Simulation summary

MgYAlPb2 (space group P3m1) by vdW-DF3-opt1 => density of states N(E) averaged over approximately E$_F$ ± 0.2 eV 0.205 states/eV per atom
tetragonal GaAlAu$_2$Mg$_2$ (space group P-4m2, no. 115) by r2SCAN => mass per unit volume 7.540 g cm⁻³, average nearest-neighbor distance 2.675 Å, average distance d$_{avg}$ from Ga to the 4 nearest atoms 2.702 Å, average distance d$_{avg}$ from Al to the 4 nearest atoms 2.662 Å
Te2P2Se (space group C2/m) by r2SCAN+D3(BJ) => V/N 24.2 Å³/atom
monoclinic Al$_2$MgF$_8$ (space group C2/m, no. 12) by PBEsol+D3(BJ) => V/N 13.1 Å³/atom
trigonal SnYCsCl$_6$ (space group P312, no. 149), -2.25% biaxial strain parallel to (0001), zero out-of-plane strain by r2SCAN => average nearest-neighbor distance 2.745 Å, minimum first-shell coordination distance d$_{min}$ of Cl 2.637 Å, maximum distance from Cl to its first-shell neighbors 2.816 Å
rhombohedral HgMgNa$_2$F$_6$ (space group R3, no. 146), -0.5% [1-100] uniaxial strain by LDA => V/N 12.6 Å³/atom
tetragonal ZnRu$_2$V (space group P4/mmm, no. 123), 12 GPa by vdW-DF3-opt2 => density of states N(E) averaged over approximately E$_F$ ± 0.2 eV 0.644 states/eV per atom, avg. Fermi velocity v$_F$ 3.651 10⁵ m/s
tetragonal AlZn$_2$V (space group P4/mmm, no. 123) by OFR2 => V/N 13.6 Å³/atom
Sn3GeO8 (space group P-4m2), +1% biaxial strain in the (110) plane by rigid-ion Morse (force field) => E(ε) − E(0) 1.976 meV per atom, average in-plane stress (tensile positive) 2.525 GPa
cubic AlLa$_3$O (space group Pm-3m, no. 221) by HSE06 => V/N 25.4 Å³/atom
Cs3TaS2Se2 (space group Fmm2), -1% biaxial strain in the (001) plane by optB88-vdW => calculated band-gap energy 2.53 eV
monoclinic BiAg$_3$Se$_4$ (space group C2/m, no. 12) by r2SCAN => V/N 23.3 Å³/atom